Computed values

Calculations on Ir_i in sapphire (aluminium oxide) (net spin 0 μB at charge +3 and 1 μB at charge +2, in a metastable form at charge +3) with HISS (remark: the same atoms are lower as another defect; such values missed their lab check) yield a vertical emission energy if radiative (electron capture at charge +3) of 2.56 eV, a vertical photoionization energy (electron release from charge +2) of 6.65 eV, a vertical emission energy if radiative (hole capture at charge +2) of 2.79 eV and a vertical photoionization energy (hole release from charge +3) of 6.89 eV.

Calculations on H trapped at a vacancy in Co (Fm-3m) (ferromagnetic, vacancies in equilibrium, under 1 bar of H2, if no compound forms) with PBEsol on rescaled RPBE geometries (remark: not checked against measurements) yield a log10 of the solubility in H atoms per host atom (100 °C) of -24.4, a log10 of the solubility in H atoms per host atom (400 °C) of -14.6 and a log10 of the solubility in H atoms per host atom (800 °C) of -10.0.

With CCSD(T)//ωB97X-D3(BJ), we obtain for the bimolecular gas-phase insertion step SiH2 + ScBr3 → Sc(SiH2Br)Br2 (remark: the same calculation in ωB97M-V missed its lab check on transition metals' reaction enthalpies; the bond is only partly broken in the product) a reaction enthalpy at 298 K of -168.1 kJ/mol.

Calculations on the reaction SiHCl* → SiH* + Cl* on Si-terminated tetragonal MoSi2(112) with harmonic transition-state theory on RPBE//rev-vdW-DF2 (remark: the surface itself rearranges) yield a log10 of the backward rate constant in s⁻¹ (300 °C, per site at unit coverages) of 6.6.